Cu (111), bare, reaction Hf(NEtMe)4 → C12H31HfN4* + H* (by C-H scission; Hf(NEtMe)4 = tetrakis(ethylmethylamido)hafnium) at a full inhibitor layer of pyridine (bound by pyridine → C5H4N* + ½ H2; 4.7 per nm²), 1.48 nm² supercell, gas pressure 10 Pa
functional: transition-state theory on rev-vdW-DF2//r2SCAN+rVV10
remark: not checked against measurements; a higher saddle may lie on the way; assumes that the H is carried off; the inhibitors move aside, over an unknown barrier; with estimated vibrations
log10 of net reaction events per site per second at 150 °C, disregarding competing reactions: -30.0
log10 of net reaction events per site per second at 250 °C, disregarding competing reactions: -25.1
log10 of net reaction events per site per second at 350 °C, disregarding competing reactions: -21.7

amorphous Si3N4 with 4.3 NH2 and 4.3 NH per nm², reaction N-H* + MoO2Cl2 → N-MoO2Cl* + HCl at a full inhibitor layer of 1,2-ethanedithiol (bound by ethanedithiol + NH2* → C2H5S2* + NH3; 3.4 per nm²), less one molecule per cell,, 1.16 nm² cell, gas at 10 Pa
functional: transition-state theory on r2SCAN+rVV10
remark: not checked against measurements; an unconfirmed saddle; its edge-sharing tetrahedra may be unusually reactive; one patch of a glass that a learned potential made; the reference layer relaxed to a lower form; the slab has a lower form; with estimated vibrations
log10 of net reaction events per site per second at 250 °C, disregarding competing reactions: -3.0
log10 of net reaction events per site per second at 400 °C, disregarding competing reactions: -2.7
log10 of net reaction events per site per second at 550 °C, disregarding competing reactions: -2.5

Ru (0001), bare, reaction Hf(NMe2)4 → C8H23HfN4* + H* (by C-H scission; Hf(NMe2)4 = tetrakis(dimethylamido)hafnium) at a full inhibitor layer of butanoic acid (bound by nPrCOOH → C4H7O2* + ½ H2; 6.3 per nm²), 1.57 nm² supercell, gas pressure 10 Pa
functional: transition-state theory on optB88-vdW//r2SCAN+rVV10
remark: not checked against measurements; from a constrained structure, not a true saddle; the final products' energy is unknown; the inhibitors move aside, over an unknown barrier; with estimated vibrations
log10 of net reaction events per site per second at 150 °C, disregarding competing reactions: -87.5
log10 of net reaction events per site per second at 250 °C, disregarding competing reactions: -72.0
log10 of net reaction events per site per second at 350 °C, disregarding competing reactions: -61.5

bare W(110), reaction SiH(NMe2)3 → SiH(NMe2)2* + NMe2* (SiH(NMe2)3 = tris(dimethylamino)silane), 1.13 nm² cell, gas at 10 Pa
functional: transition-state theory on r2SCAN+rVV10
remark: this method missed its lab check on sticking probabilities; with estimated vibrations
log10 of net reaction events per site per second at 150 °C, disregarding competing reactions: 4.3
log10 of net reaction events per site per second at 250 °C, disregarding competing reactions: 4.3
log10 of net reaction events per site per second at 350 °C, disregarding competing reactions: 4.2
log10 of net reaction events per site per second at 450 °C, disregarding competing reactions: 4.2

bare NiSi(010), in the setting Pnma, whose b is the shortest axis, reaction [C4H9S]* + HfCl4 → Cl* + [C4H9S]HfCl3* at a full inhibitor layer of butanethiol (bound by BuSH → C4H9S* + H*; 4.4 per nm²), 1.13 nm² cell, gas at 10 Pa
functional: transition-state theory on r2SCAN+rVV10
remark: not checked against measurements; other bonds change too; the product can fall back, so it assumes a further step that takes 1 s; the slab has a lower form; with estimated vibrations
log10 of net reaction events per site per second at 150 °C, disregarding competing reactions: -3.5
log10 of net reaction events per site per second at 250 °C, disregarding competing reactions: -5.3
log10 of net reaction events per site per second at 350 °C, disregarding competing reactions: -6.6

amorphous Al2O3 with 7.2 OH per nm², reaction O-H* + GaMe3 → O-GaMe2* + CH4 (GaMe3 = trimethylgallium) at a full inhibitor layer of (dimethylamino)trimethylsilane (bound by SiMe3(NMe2) + H* → SiC3H9* + C2H7N; 2.7 per nm²), 1.11 nm² cell, gas at 10 Pa
functional: transition-state theory on HSE06-D3(BJ)//r2SCAN+rVV10
remark: not checked against measurements; one patch of a glass that a learned potential made; the slab has a lower form; with estimated vibrations
log10 of net reaction events per site per second at 150 °C, disregarding competing reactions: -6.5
log10 of net reaction events per site per second at 250 °C, disregarding competing reactions: -5.7
log10 of net reaction events per site per second at 350 °C, disregarding competing reactions: -5.1

non-crystalline HfO2 with 6.7 surface OH groups per square nanometer, reaction O-H* + Hf(NMe2)4 → O-Hf(NMe2)3* + HNMe2 (Hf(NMe2)4 = tetrakis(dimethylamido)hafnium) at a full inhibitor layer of trimethoxy(phenyl)silane (bound by SiPh(OMe)3 + H* → SiC8H11O2* + CH4O; 2.5 per nm²), less one molecule per cell,, 1.19 nm² supercell, gas pressure 10 Pa
functional: transition-state theory on r2SCAN+rVV10
remark: not checked against measurements; a higher saddle may lie on the way; a surface atom is drawn up, over an unknown barrier; an unconfirmed saddle; one patch of a glass that a learned potential made; the reference layer relaxed to a lower form; with estimated vibrations
log10 of net reaction events per site per second at 150 °C, disregarding competing reactions: -5.6
log10 of net reaction events per site per second at 250 °C, disregarding competing reactions: -5.5
log10 of net reaction events per site per second at 350 °C, disregarding competing reactions: -5.4

hydroxylated rutile SnO2(110), with 4.7 terminal OH and 4.7 bridging OH per nm², reaction SiMe3(NMe2) → SiC5H15N(H)* (in which the surface's O-H bond parts, with what it took from the surface in brackets; SiMe3(NMe2) = (dimethylamino)trimethylsilane), 1.29 nm² supercell, gas pressure 10 Pa
functional: transition-state theory on rev-vdW-DF2//r2SCAN+rVV10
remark: this method missed its lab check on sticking probabilities; a lower, reacted state exists; no saddle was found; sensitive to the slab's thickness; the product can fall back, so it assumes a further step that takes 1 s; with estimated vibrations
log10 of net reaction events per site per second at 150 °C, disregarding competing reactions: -6.7
log10 of net reaction events per site per second at 250 °C, disregarding competing reactions: -8.4
log10 of net reaction events per site per second at 350 °C, disregarding competing reactions: -9.5
log10 of net reaction events per site per second at 450 °C, disregarding competing reactions: -10.3

hydroxylated monoclinic ZrO2 (-111) surface with a bridging OH density of 4.5 nm⁻², reaction O-H* + RuCpEt(CO)2 → O-Ru(C5H5)(CO)2* + C2H6 (RuCpEt(CO)2 = dicarbonyl(cyclopentadienyl)(ethyl)ruthenium), 1.33 nm² supercell, gas pressure 10 Pa
functional: transition-state theory on ωB97M-V//r2SCAN+rVV10
remark: r2SCAN+rVV10 missed its lab check on sticking probabilities; the saddle may be that of another motion; with estimated vibrations
log10 of net reaction events per site per second at 150 °C, disregarding competing reactions: -11.1
log10 of net reaction events per site per second at 250 °C, disregarding competing reactions: -9.2
log10 of net reaction events per site per second at 350 °C, disregarding competing reactions: -7.8
log10 of net reaction events per site per second at 450 °C, disregarding competing reactions: -6.8

non-crystalline SiO2 with 4.1 surface OH groups per square nanometer, reaction O-H* + Ru(EtCp)2 → O-Ru(EtCp)* + EtCpH (Ru(EtCp)2 = bis(ethylcyclopentadienyl)ruthenium) at a full inhibitor layer of 2,2,6,6-tetramethyl-3,5-heptanedione (enol) (bound by Hthd + OH* → C11H19O2* + H2O; 1.4 per nm²), less one molecule per cell,, 1.45 nm² supercell, gas pressure 10 Pa
functional: transition-state theory on r2SCAN+rVV10
remark: not checked against measurements; one patch of a glass that a learned potential made; the product can fall back, so it assumes a further step that takes 1 s; the slab has a lower form; with estimated vibrations
log10 of net reaction events per site per second at 150 °C, disregarding competing reactions: -10.8
log10 of net reaction events per site per second at 250 °C, disregarding competing reactions: -11.5
log10 of net reaction events per site per second at 350 °C, disregarding competing reactions: -11.9

non-crystalline TiO2 with 4.1 surface OH groups per square nanometer, reaction O-H* + Mo(cht)(CO)3 → O-Mo(CO)3(cht·H)* (Mo(cht)(CO)3 = tricarbonyl(cycloheptatriene)molybdenum), 1.46 nm² supercell, gas pressure 10 Pa
functional: transition-state theory on r2SCAN+rVV10
remark: this method missed its lab check on sticking probabilities; one patch of a glass that a learned potential made; the product can fall back, so it assumes a further step that takes 1 s
log10 of net reaction events per site per second at 150 °C, disregarding competing reactions: -4.7
log10 of net reaction events per site per second at 250 °C, disregarding competing reactions: -6.7
log10 of net reaction events per site per second at 350 °C, disregarding competing reactions: -8.1
log10 of net reaction events per site per second at 450 °C, disregarding competing reactions: -9.1

non-crystalline Ta2O5 with 4.7 surface OH groups per square nanometer, reaction O-H* + Hf(OiPr)4 → O-Hf(OiPr)3* + iPrOH (Hf(OiPr)4 = tetraisopropoxohafnium), 1.27 nm² supercell, gas pressure 10 Pa
functional: transition-state theory on rev-vdW-DF2//r2SCAN+rVV10
remark: this method missed its lab check on sticking probabilities; an upper limit; no saddle was found; one patch of a glass that a learned potential made; the adsorbed molecule has a nearly broken bond; the path is probably at a poor site; the slab has a lower form
log10 of net reaction events per site per second at 150 °C, disregarding competing reactions: 4.1
log10 of net reaction events per site per second at 250 °C, disregarding competing reactions: 4.1
log10 of net reaction events per site per second at 350 °C, disregarding competing reactions: 4.0
log10 of net reaction events per site per second at 450 °C, disregarding competing reactions: 4.0